DFT results

## monoclinic CuLa2Pd2 in C2/m, monoclinic, zinc dopant on a copper site (Zn_{Cu}), 1 in 6
HSE06 results
N(E) within ~0.4 eV of E_F: 0.577 states/eV per atom

## tetragonal AuFeZn in P4/nmm, tetragonal, aluminum dopant on an iron site (Al_{Fe}), 1 in 8
vdW-DF-cx results
N(E) within ~0.4 eV of E_F: 0.510 states/eV per atom
spin polarization ratio near the Fermi energy: -29.59 %
M_tot per cell: 15.97 Bohr magnetons
maximum local spin moment: 2.396 Bohr magnetons

## Pt7Cu4 in P-1
vdW-DF-cx results
N(E) within ~0.4 eV of E_F: 0.892 states/eV per atom

## tetragonal CaGa2Mg in P4/mmm, tetragonal, aluminum dopant on a magnesium site (Al_{Mg}), 1 in 8
HSE06 results
N(E) within ~0.4 eV of E_F: 0.294 states/eV per atom

## tetragonal Pd9Ta2Zn in P4/mmm, tetragonal, neutral antisite palladium on the tantalum sublattice (Pd_{Ta}), 24-atom cell
r2SCAN results
N(E) within ~0.4 eV of E_F: 0.594 states/eV per atom

## tetragonal BrClO8Sb4Yb2 in I4/mmm, tetragonal
rSCAN results
N(E) within ~0.4 eV of E_F: 0.282 states/eV per atom

## monoclinic C3Ge5Si5Sn3 in Pm, monoclinic, neutral silicon monovacancy (V_{Si}) (site 2 of 5), 32-atom cell
rev-vdW-DF2 results
N(E) within ~0.4 eV of E_F: 0.160 states/eV per atom

## trigonal BaO8RuV2 in P-3m1, trigonal
r2SCAN results
N(E) within ~0.4 eV of E_F: 0.202 states/eV per atom
spin polarization ratio near the Fermi energy: -97.37 %
maximum local spin moment: 1.215 Bohr magnetons